Calculated properties

DD-RSH-CAM gives Ba substituting for Zr in ZrO2 (zirconia) (space group Pca2_1) (remark: this charge state isn't settled) a nearest-neighbour Ba–O distance, charge state +4 of 2.46 Å, a Ba dopant offset from the lattice site at q = +4 of 0.41 Å, a nearest-neighbour Ba–O distance, charge state +1 of 2.45 Å, a Ba dopant offset from the lattice site at q = +1 of 0.39 Å, a nearest-neighbour Ba–O distance, charge state -1 of 2.36 Å and a Ba dopant offset from the lattice site at q = -1 of 0.23 Å.